Computed values

r2SCAN+rVV10//rev-vdW-DF2 run on reaction WBr5(gas) + 5/2 HCHO(gas) ⟶ W(solid) + 5/2 CO(gas) + 5 HBr(gas) (remark: this method missed its lab check, putting depositions too far uphill) finished: ΔEel for the reaction = 2.14 eV, reaction free energy at 200 °C with each gas at 1 bar = -0.89 eV, reaction free energy at 300 °C with each gas at 1 bar = -1.42 eV, reaction free energy at 400 °C with each gas at 1 bar = -1.94 eV